DFT results

hydroxylated (101) surface of α-cristobalite SiO₂, 4.9 OH nm⁻², all single silanols, reaction O-Zr(NMe2)3* + H2O + H2O → O-Zr(NMe2)2(OH)* + HNMe2 + H2O (co-reactant's ligand exchange; following O-H* + Zr(NMe2)4 → O-Zr(NMe2)3* + HNMe2; the grafted Zr is bonded to one O and one OH of the surface), 1.63 nm² slab cell / RPBE//r2SCAN+rVV10 (remark: not checked against measurements) / pre-reaction co-adsorption energy of both molecules, negative for binding -0.13 eV / reaction energy from separated reactants to separated products -0.90 eV / energy of the adsorbed products relative to the separated reactants, before desorption -0.48 eV / total desorption energy of the two gaseous products -0.42 eV